Formula; Symmetry; Theory; Mean atomic volume [Å³ per atom]
TiGe2O6; No. 5; DFT (PBEsol); 15